Calculated properties

We ran r²SCAN+rVV10 on MoO3 (I23) and found that its formation energy is -2.1 eV per atom. In the lab, MoO3 (orthorhombic MoO3 type, Pnma) shows a formation enthalpy of -1.955 eV/atom (298 K).

We ran r²SCAN+U on Li3O4U (Pm-3m, #221) and found that its formation energy is -2.6 eV per atom.

When AlLuSi (Cmcm, #63) is calculated with r²SCAN, the formation energy is -0.6 eV per atom.

We ran r²SCAN on RhZn (Pm-3m, #221) and found that its formation energy is -0.4 eV per atom.

When Ag2GeMgTe4 (I-4, #82) is calculated with r²SCAN+rVV10, the formation energy is -0.3 eV per atom.

We ran r²SCAN on Pt8Tc (I4/mmm, #139) and found that its formation energy is -0.1 eV per atom.

We ran r²SCAN on MnNiGaGe2 (P4/nmm) and found that its formation energy is -0.1 eV per atom.

We ran vdW-DF3-opt2 on Y2CF2 (R-3m) and found that its formation energy is -2.5 eV per atom.

We ran r²SCAN on CuIn4 (Im-3m) and found that its formation energy is 0.0 eV per atom.

We ran r²SCAN on LiO4Tc (Fd-3m, #227) and found that its formation energy is -1.7 eV per atom.

We ran r²SCAN on NaPd (P63/mmc) and found that its formation energy is 0.2 eV per atom.

We ran rev-vdW-DF2 on AsClSi (Pmn21, #31) and found that its formation energy is -0.6 eV per atom.